Simulation summary

| Compound | Space group | System | Theory | Remark | Defect formation energy relative to the lowest-energy N site at the Si-rich limit where a native defect becomes spontaneous [eV] | Formation energy relative to the most stable N site, at the midpoint of the chemical potential range [eV] |
|---|---|---|---|---|---|---|
| Rh₂Si | Pnma | off-center N on the Si site | RPBE | not checked against measurements | 2.09 | 0.14 |